Calculations on the hydrogen-vacancy pair (H_i–V_Zn) in SeZn (charge -1, C3v symmetry, atom: the defect's H, with 1 Se as neighbours) with DFT (r2SCAN) yield a single-atom spring constant k_max along the stiffest direction with all other atoms clamped of 18.8 eV/Å², an on-site IFC (intermediate axis, other atoms fixed) of 0.85 eV/Å², a smallest eigenvalue of the on-site force-constant matrix with all other atoms held fixed of 0.85 eV/Å² and a harmonic zero-point energy difference (H minus D) of 58 meV.
With DFT (r2SCAN), we obtain for the scandium-phosphorus pair (ScSi–PC) in 4H-CSi (4H polytype, charge 0, C3v symmetry, atom: the defect's P, with 3 Si and 1 Sc as neighbours) a single-atom spring constant k_max along the stiffest direction with all other atoms clamped of 24.5 eV/Å², an on-site IFC (intermediate axis, other atoms fixed) of 24.3 eV/Å² and a smallest eigenvalue of the on-site force-constant matrix with all other atoms held fixed of 21.7 eV/Å².
Calculations on the vacancy-silicon pair (VN–SiAl) in AlN (charge 0, C3v symmetry, atom: the defect's Si, with 3 N as neighbours) with DFT (r2SCAN) yield a single-atom spring constant k_max along the stiffest direction with all other atoms clamped of 20.1 eV/Å², an on-site IFC (intermediate axis, other atoms fixed) of 17.3 eV/Å² and a smallest eigenvalue of the on-site force-constant matrix with all other atoms held fixed of 16.9 eV/Å².
Calculations on the selenium-nitrogen pair (SeS–NS) in molybdenite (MoS2) (P63/mmc) (2H polytype, at the measured lattice, charge 0, C1 symmetry, atom: the defect's N, with 3 Mo as neighbours) with DFT (r2SCAN) yield a single-atom spring constant k_max along the stiffest direction with all other atoms clamped of 16.6 eV/Å², an on-site IFC (intermediate axis, other atoms fixed) of 15.4 eV/Å² and a smallest eigenvalue of the on-site force-constant matrix with all other atoms held fixed of 15.1 eV/Å².